According to DFT-r2SCAN, Al5Si (Cmmm) has a net magnetization of 0.00 μB/atom. According to DFT-r2SCAN, Au2Ta4O11 (Cc) has a net magnetization of 0.00 μB/atom. According to HSEsol, GaCrO3 (R-3) has a net magnetization of 0.00 μB/atom. At the DFT-r2SCAN level, Y8Ge5Se (I-4) shows a net magnetization of 0.14 μB/atom. At the DFT-r2SCAN level, FeIr5 (Cmmm) shows a net magnetization of 0.00 μB/atom. According to DFT-r2SCAN, Ta2Sb4O11 (P-1) has a net magnetization of 0.00 μB/atom. According to DFT-r2SCAN, Ta3GaSi (Cmmm) has a net magnetization of 0.00 μB/atom. At the DFT-r2SCAN level, YBCO (Ba2YCu3O7) shows a net magnetization of 0.00 μB/atom.